Simulation summary

Crystal & Functional & Shortest adatom–C bond length at the saddle point of the hop with the lowest activation energy [Å] & Transition-state height above the clean surface's topmost atom, for the lowest-barrier hop [Å] & Bader charge in the transition state (TS) of the easiest hop [e] & Adatom spin moment magnitude (Hirshfeld) at the lowest-barrier hopping saddle point [μ_B] \\
\hline
Si_1 on clean TiC(100) & r2SCAN+rVV10 & 1.89 & 1.74 & 0.63 & 0.18 \\